{"compound": "Cr2ZrTe4", "space_group": "P31m", "method": "r2SCAN+rVV10", "formation energy [eV per atom]": -0.67}
{"compound": "KHf4Nb2N9", "space_group": "C2", "method": "r²SCAN", "formation energy [eV per atom]": -1.49}
{"compound": "KGaF4 (potassium gallium fluoride)", "space_group": "Pnma, no. 62", "method": "r²SCAN", "formation energy [eV per atom]": -3.03}
{"compound": "GeMoO10V2", "space_group": "P4/n, no. 85", "method": "r2SCAN+U", "formation energy [eV per atom]": -2.07}